Computed values

Calculations on ReW5Ta (space group Fmm2) with MACE-MPA-0 (machine-learned potential) yield a Hill shear modulus of 128.6 GPa, an isotropic Young's modulus in the Voigt–Reuss–Hill (VRH) scheme of 343.2 GPa, a Poisson's ratio from the Hill-averaged bulk and shear moduli of 0.335, a longitudinal wave speed cL in a polycrystal of 5.240 km s⁻¹, a shear sound speed (polycrystalline) of 2.612 km s⁻¹ and a Debye temperature ΘD from the average sound velocity of 344.9 K. With DFT (PBEsol), we obtain for YAgTe2 (space group I-42d) a Hill shear modulus of 3.44 GPa, an isotropic Young's modulus in the Voigt–Reuss–Hill (VRH) scheme of 10.03 GPa, an elastic constant C11 of 44.23 GPa, an elastic constant C12 of 36.95 GPa and an elastic constant C13 of 40.38 GPa. With PET-OMAD-S (machine-learned potential), we obtain for AgScSrTe3 (space group Cmcm) a Hill shear modulus of 17.32 GPa, an isotropic Young's modulus in the Voigt–Reuss–Hill (VRH) scheme of 45.49 GPa, a Poisson's ratio from the Hill-averaged bulk and shear moduli of 0.313, a longitudinal wave speed cL in a polycrystal of 3.212 km s⁻¹, a shear sound speed (polycrystalline) of 1.675 km s⁻¹ and a Debye temperature ΘD from the average sound velocity of 183.9 K. With PET-OMat-S (machine-learned potential), we obtain for GaAlNa2Te4 (space group Pc) a Hill shear modulus of 7.27 GPa, an isotropic Young's modulus in the Voigt–Reuss–Hill (VRH) scheme of 19.59 GPa, a Poisson's ratio from the Hill-averaged bulk and shear moduli of 0.347, a longitudinal wave speed cL in a polycrystal of 2.834 km s⁻¹, a shear sound speed (polycrystalline) of 1.373 km s⁻¹ and a Debye temperature ΘD from the average sound velocity of 140.2 K. Calculations on CrCoSc2O6 (space group R-3) with DFT (PBEsol) yield a Hill shear modulus of 86.21 GPa, an isotropic Young's modulus in the Voigt–Reuss–Hill (VRH) scheme of 221.8 GPa, an elastic constant C11 of 366.3 GPa, an elastic constant C12 of 167.1 GPa, an elastic constant C13 of 108.2 GPa and an elastic constant C33 of 184.2 GPa. With EAM (force field), we obtain for TaFe3 (space group Fm-3m) a Hill shear modulus of 71.19 GPa, an isotropic Young's modulus in the Voigt–Reuss–Hill (VRH) scheme of 192.7 GPa, a Γ-point frequency of the computational cell's topmost phonon branch of 315.9 cm⁻¹, a Poisson's ratio from the Hill-averaged bulk and shear moduli of 0.353, a longitudinal wave speed cL in a polycrystal of 5.120 km s⁻¹ and a shear sound speed (polycrystalline) of 2.438 km s⁻¹. Calculations on CoCN2 (space group P63/mmc) with PET-OMat-S (machine-learned potential) yield a Hill shear modulus of 56.72 GPa, an isotropic Young's modulus in the Voigt–Reuss–Hill (VRH) scheme of 151.7 GPa, an elastic constant C11 of 202.4 GPa, an elastic constant C12 of 80.02 GPa, an elastic constant C13 of 128.8 GPa and an elastic constant C33 of 458.0 GPa. With PET-MAD-S 1.6 (machine-learned potential), we obtain for ZnCd2Mg3S6 (space group P-4m2) a Hill shear modulus of 20.73 GPa, an isotropic Young's modulus in the Voigt–Reuss–Hill (VRH) scheme of 55.92 GPa, an elastic constant C11 of 96.29 GPa, an elastic constant C12 of 33.54 GPa, an elastic constant C13 of 53.88 GPa and an elastic constant C33 of 78.43 GPa.